crystal  case  theory  remark  result
H interstitial in an amorphous In-Al mixed oxide (In:Al = 2:1 by moles of metal)  mean over sites  HSE06  a learned potential made the glass; not checked against measurements; leaves out levels buried in the valence band, so may be too shallow; some of its traps are shallow in r2SCAN, and may ionise in a larger cell  filled Kohn–Sham defect state relative to the conduction-band bottom, charge -1, hydroxyl neighbouring two trapped electrons -0.66 eV
oxygen vacancy in amorphous indium–gallium–tin oxide (In:Ga:Sn atomic ratio 4:1:1)  mean over sites  r2SCAN  a learned potential made the glass; probably too shallow; leaves out levels buried in the valence band, so may be too shallow; some of its traps are shallow in r2SCAN, and may ionise in a larger cell  occupied defect-state KS energy minus CBM energy, charge 0 -0.43 eV